## antiperovskite Ti3AlC, (001) plane strained biaxially by +2.4%, remaining dimensions unchanged
r²SCAN results
remark: without LO-TO splitting
ω_max(Γ): 684 cm⁻¹

## tetragonal SrCu2P [I-4m2, no. 119]
PET-OMat-S (machine-learned potential) results
volume per atom: 20.0 Å3/atom

## hexagonal La2GaSi2Ge [P-6m2, no. 187]
r²SCAN results
volume per atom: 22.7 Å3/atom

## triclinic Ta2NbRu3Ni3Cu3 [P-1, no. 2]
HSE12s results
DOS near E_F (about ±0.4 eV): 0.237 states/eV per atom
mixing enthalpy with respect to Pmmm NbRuNiCu and Pmmm TaRuNiCu: 0.047 meV per atom

## KLiMgTe2 [I-4m2]
QSGW results
calculated minimum vertical band gap: 4.149 eV

## rhombohedral ordered MoGe0.5Sn0.5 [R-3m, no. 166]
rev-vdW-DF2 results
volume per atom: 22.6 Å3/atom

## Mn3ZnC [Pm-3m]
HSE results
volume per atom: 13.5 Å3/atom

## orthorhombic LaYCo [Immm, no. 71]
GGA-PBEsol results
remark: doubtful: the average over energy may be far from the value at the Fermi level itself, and can even change the other way
DOS near E_F (about ±0.2 eV): 0.941 states/eV per atom

## calcium ferrite-type SrIn2O4, -1.6% equibiaxial strain in (001)
HSE results
calculated band gap: 3.64 eV
experimental value: unstrained SrIn2O4 (tunnel structure, Pnma): band gap = 3.6 eV

## MgPtCuIn [F-43m]
GGA-PBEsol results
volume per atom: 16.0 Å3/atom

## tetragonal Mg5PdIn [P4/mmm, no. 123]
r²SCAN results
e-ph resistivity at 300 K (I ∥ ab): 6.571 micro-ohm cm
phonon-induced electrical resistivity in the c direction at 300 K: 8.717 micro-ohm cm
total EPC strength λ: 0.255
mean free path l_e of conduction electrons at 300 K: 19.63 nm

## orthorhombic Ag3Si [Pmm2, no. 25]
HSE results
DOS near E_F (about ±0.2 eV): 0.241 states/eV per atom
⟨v_F⟩: 10.99 10⁵ m/s

## monoclinic ordered Hf0.5Ti0.5O2 [P2/c, no. 13], using the HfZrO4 cell parameters
DFT-LDA results
calculated band gap: 2.56 eV
experimental value: Hf0.5Ti0.5O2 (orthorhombic, Pbcn): optical gap = 3.42 eV (film, annealed, indirect allowed transition, XPS Hf:Ti 0.38:0.62, optical absorption)

## FrCdCl3 [Pm-3m], +1.5% shear strain between [110] and [001]
HSE results
calculated band gap: 3.10 eV

## tetragonal Hf2GeN4 [I-42d, no. 122], -1.2% strain applied along the [001] axis
r²SCAN results
remark: without LO-TO splitting
ω_max(Γ): 800 cm⁻¹

## BaAg2TiF8 [P2/m], +1.5% biaxial strain in the (100) plane, other dimensions held
r2SCAN+rVV10 results
energy relative to the unstrained structure: 2.686 meV per atom
avg. in-plane stress (+ = tension): 1.805 GPa

## rhombohedral GaAl2BP4 [R3m, no. 160], -2.4% equibiaxial strain in (0001)
r²SCAN results
energy relative to the unstrained structure: 14.39 meV per atom
avg. in-plane stress (+ = tension): -5.437 GPa

## tetragonal Sc8Si5C [I-4, no. 82]
r2SCAN+D3(BJ) results
formation energy from the elements: -0.73 eV atom⁻¹

## Mg5TiAl2 [C222]
PBEsol+SOC results
remark: doubtful: it includes the strain energy of another functional's geometry
mixing enthalpy with respect to I4/mmm Ti3Al and I4/mmm Mg3Al: 72.17 meV per atom

## rhombohedral In3Al2AsSb4 [R3m, no. 160], at 0.5 GPa
r²SCAN results
lowest zone-centre optic mode frequency (negative when imaginary): 28.93 cm⁻¹

## tetragonal MgCu2SnTe4 [P-42m, no. 111]
PET-OMat-S (machine-learned potential) results
G_H: 16.44 GPa
VRH Young's modulus: 43.62 GPa
elastic modulus C11: 55.16 GPa
elastic modulus C12: 34.76 GPa
elastic modulus C13: 35.46 GPa
elastic modulus C33: 56.28 GPa

## tetragonal Rb2MgSiSe4 [I-42m, no. 121]
r²SCAN results
remark: without LO-TO splitting
ω_max(Γ): 417 cm⁻¹

## tetragonal PdIn2 [I4/mcm, no. 140]
WC results
volume per atom: 20.4 Å3/atom

## trigonal BaZrWO6 [P312, no. 149]
HSE results
calculated minimum vertical band gap: 4.946 eV
hole effective mass (harmonic mean over directions): 1.102 mₑ
G_H: 36.84 GPa
VRH Young's modulus: 97.48 GPa
elastic modulus C11: 210.6 GPa
elastic modulus C12: 116.6 GPa